Simulation summary

| Compound | Symmetry | Case | Theory | Remark | Result |
|---|---|---|---|---|---|
| VTaO4 | I-4m2 | (100) face, 5.8 Å slab | DFT (PBEsol) | - | density of states within about 0.2 eV of the Fermi level 0.454 states/eV per atom; spin polarisation near the Fermi level 85.93 %; largest spin moment on one atom 1.529 μB |
| ThCr2Si2-type BaCo2As2 | I4/mmm | (101) surface, 7.6 Å film | DFT-LDA | - | density of states within about 0.2 eV of the Fermi level 0.578 states/eV per atom; largest spin moment on one atom 0.001 μB |
| Zr2CS MAX phase | - | - | DFT (PBE) | - | density of states within about 0.2 eV of the Fermi level 0.205 states/eV per atom |
| D022-TiGa3 | I4/mmm | (100) surface, 5.7 Å film | DFT (PBEsol) | - | density of states within about 0.2 eV of the Fermi level 0.863 states/eV per atom |
| FeNiB2 | Amm2 | (010) face, 7.0 Å slab | DFT-LDA | - | density of states within about 0.2 eV of the Fermi level 0.641 states/eV per atom; spin polarisation near the Fermi level -27.45 %; largest spin moment on one atom 1.420 μB |
| ordered Zr0.5Ti0.5Si | P21/m | (010) face, 7.4 Å slab | r2SCAN meta-GGA | - | density of states within about 0.2 eV of the Fermi level 0.516 states/eV per atom |
| NbSiAs | P4/nmm | (100) surface, 10.5 Å film | r2SCAN meta-GGA | - | density of states within about 0.2 eV of the Fermi level 0.371 states/eV per atom |
| face-centered cubic Pd | - | (110) face, 8.2 Å slab | PBE+rVV10L | doubtful: the average over energy may be far from the value at the Fermi level itself, and can even change the other way | density of states within about 0.2 eV of the Fermi level 2.327 states/eV per atom |